DFT results

monoclinic HfO<sub>2</sub>, complex formed by S substituting for O and N in an interstitial position; r²SCAN (remark: S_O–N_i(+8) may not be converged; S_O–N_i can rearrange into a lower defect; the host may rearrange around S_O(+6); S_O(+6) may not be converged; N_i can rearrange into a lower defect; a level of S_O–N_i may be missing); pair binding energy (energy released on pairing) for (S<sub>O</sub>–N<sub>i</sub>) (q = +8) from S<sub>O</sub> (q = +6) + N<sub>i</sub> (q = +2) -1.77 eV
orthorhombic Zr<sub>2</sub>WO<sub>4</sub>(PO<sub>4</sub>)<sub>2</sub>, vacancy on the W sublattice; r2SCAN with HSE06 band edges; N<sub>unpaired</sub> (q = -4) 0.00
MgCd4S5 [R3m], Cd and Mg on each other's sites, charge: 0; r2SCAN+rVV10; formation energy of a close antisite pair -0.05 eV
SrMgSi [Pnma], Li on Mg's site, in the growth that favours it most; r2SCAN with HSE06 band edges; defect formation energy at the valence band maximum (q = 0) 0.13 eV; defect formation energy at the valence band maximum (q = -1) 0.14 eV
P2S7 [P21/c], (100) surface, ending in S over S; r2SCAN+rVV10; shift of the outer S atoms toward the vacuum, relative to the slab midplane 0.09 angstrom
C<sub>10</sub>H<sub>12</sub>CdN<sub>4</sub>O<sub>4</sub> [P-1], vacancy on the N sublattice, Wyckoff 2i, x = 0.23, y = 0.12, z = 0.24, at equilibrium with the decomposition phases; r2SCAN+rVV10 with HSE06 band edges; defect formation energy at the valence band maximum (q = +1) 1.98 eV; defect formation energy at the valence band maximum (q = 0) 2.37 eV; defect formation energy at the valence band maximum (q = -1) 4.88 eV
CoPtTe<sub>4</sub> [C2/m]; r2SCAN+rVV10; layer thickness between outermost atomic planes 2.94 angstrom; strain ε of the layer when freed from the bulk -4.2 %; bulk layer spacing d 5.35 angstrom; minimum interatomic separation between neighbouring layers 3.46 angstrom
Mn5GaSe8 [F-43m], (110) surface, ending in MnSe (out of MnSe2) over Se (out of MnSe2) and Mn3GaSe4; r²SCAN; mean tensile surface stress (τ<sub>11</sub> + τ<sub>22</sub>)/2 0.5 N/m